{"formula": "gas-phase reaction Hf(NMe2)3(StBu) → Hf(NMe2)3(SH) + Me2C=CH2", "xc": "ωB97M(2)//PBE0-D3(BJ)", "remark": "not checked against measurements", "activation enthalpy at 298 K (one step) [kJ/mol]": 228.8}